First-principles data

PBE0-D3(BJ)//ωB97X-D3(BJ) gives the reaction SiH(NH2)3(g) + e⁻ → Si(NH2)3⁺(g) + H⁻(g) + e⁻ (remark: not checked against measurements) a thermochemical onset at 0 K of 8.66 eV. B3LYP-D4/C-PCM with no outer waters gives the aqueous [In(C6H4N3)(H2O)6]²⁺ ion (pentagonal bipyramidal, singlet, ligand bound by 1 ring N; ligand, in any protonation state: benzotriazole) an O-H bond distance (most positive H) of 0.974 angstrom, a ZPE correction of 643.3 kJ/mol and a coordination number of indium of 7. LAK on r²SCAN geometries predicts that an O atom (bonded to 2 Ga and 1 Zn; 3.05 Å from the defect) at interstitial H (charge -1; as H on metal; nearest metals Zn at 1.7 Å, Zn at 1.7 Å, Ga at 2.8 Å, Ga at 3.0 Å and Ga at 3.4 Å) in amorphous In-Ga-Zn oxide (In:Ga:Zn = 1:3:2) (remark: such values missed their lab check; a learned potential made the glass; usually not the lowest form at this charge) has a ¹⁷O C_Q of -4.73 MHz. ωB97M-V//PBE0-D3(BJ) predicts that the gas-phase reaction Zn(SiMe3)Cl → ZnCl + SiMe3 has a BDE at 298 K of 307.6 kJ/mol, a reaction free energy at 298 K and 1 bar of 259 kJ/mol, a reaction free energy at 500 K and 1 bar of 224 kJ/mol and a reaction free energy at 700 K and 1 bar of 190 kJ/mol. r2SCAN predicts that an O atom (bonded to 4 In; 3.54 Å from the defect) at an O vacancy (charge 0; the missing O was bonded to 3 In and 1 Ga; nearest metals In at 1.5 Å, In at 1.9 Å, Ga at 2.4 Å, In at 2.8 Å and Zn at 3.2 Å) in amorphous InGaZnO_x (In/Ga/Zn molar ratio 2/1/1) (remark: not checked against measurements; a learned potential made the glass; includes a lasting rearrangement of the glass; with the core hole its sign may differ) has a ΔE_B(O 1s, initial state) with respect to the pristine-film O average of 0.64 eV and an initial-state O 1s core-level binding energy shift relative to the same atom in the defect-free structure of 0.29 eV. LDA predicts that nonstoichiometric perovskite SrTiO3 missing 1 Ti and 2 O per 4-formula-unit supercell (T = 0 K, single domain, strain fixed at the zero-stress geometry, most favorable configuration found, SG Cm, pseudocubic a ≤ b ≤ c) (remark: the same calculation in r2SCAN+rVV10 missed its lab check; functionals disagree on whether it's polar; the cell is polar, so this may be a frozen ferroelectric's response; omits the quantum motion that keeps real SrTiO3 non-polar) has a mean zero-frequency dielectric permittivity ε(0) of 59.0, a static dielectric constant ε_0 in the a direction of 29.7, a b-axis static k value of 21.1 and a static permittivity parallel to the c axis of 126. r²SCAN+rVV10 predicts that the etch step (*Si)GeCl3 + Cl(g) → *Si• + GeCl4(g) (Cl• breaking the last Ge-Si back bond, from the Ge side) on Si(111), with one H on each top Si atom (1.15 nm² cell) (remark: its electronic state is in doubt; the saddle covers only a later part of the step) has a ΔZPE from the path's initial state to the transition state of -0.01 eV. detailed balance with unit sticking on RPBE//rev-vdW-DF2 predicts that BH2OC(CH3)(CHC(CH3)(O))* on Ir(211) (remark: the same calculation in rev-vdW-DF2 missed its lab check on binding energies; a bond is so stretched that an adsorbate may be little more than its pieces; some starts fell apart, so it may be short-lived) has a log10 of the rate constant for desorption in s⁻¹ at 200 °C of 6.0, a log10 of the rate constant for desorption in s⁻¹ at 300 °C of 8.2 and a log10 of the rate constant for desorption in s⁻¹ at 400 °C of 9.6. r2SCAN predicts that bulk GaAs (F-43m) in which 3.12% of the gallium sites are occupied by beryllium (impurity density 6.9×10²⁰ cm⁻³) (non-SOC calculation, ordered array of neutral impurities, host at its undoped r2SCAN lattice constants) (remark: not checked against measurements) has a valence-band shift ΔE_v relative to the undoped crystal, aligned at the host cores of 0.045 eV, a valence-band-edge spectral weight after doping of 99 %, a proportion of the VBM wavefunction residing on Be of 0.5 %, a CBM shift upon doping, with host-core alignment of 0.076 eV, a retained spectral weight at the conduction band minimum (CBM) of 97 % and a projection of the CBM state onto Be of 0.5 %. r²SCAN+rVV10 predicts that an unsupported 6-cation-layer Hf0.5Zr0.5O2 (100) slab cleaved from the monoclinic P21/c phase (alternating Hf and Zr planes, 1 O adsorbed as peroxide on each surface per 27 Å² cell) (remark: not checked against measurements; rough) has a singlet-to-triplet excitation energy of 3.4 eV. PBE0-D3(BJ)//ωB97X-D3(BJ) predicts that the reaction CHF2CF2(g) + e⁻ → C2F4⁺(g) + H⁻(g) + e⁻ (parent molecule: 1,1,2,2-tetrafluoroethyl radical) (remark: not checked against measurements) has a thermochemical onset at 0 K of 11.23 eV. rev-vdW-DF2 predicts that CH2CCHC(CH2)O* → CH2C(O)CHCCH* + H* on Mo(110) (remark: this method missed its lab check) has a reaction barrier measured from the adsorbed reactant of 0.40 eV.